First-principles data

RuO2 in P42/mnm, B trapped at a vacancy of Ru, B next to 3 O by r²SCAN (remark: not checked against measurements; run without spin, though r2SCAN would give the crystal moments) -> binding energy of interstitial B to the vacancy (positive if they attract, without zero-point energy) 2.86 eV, binding energy of interstitial B to the vacancy (positive if they attract, with zero-point energy) 2.85 eV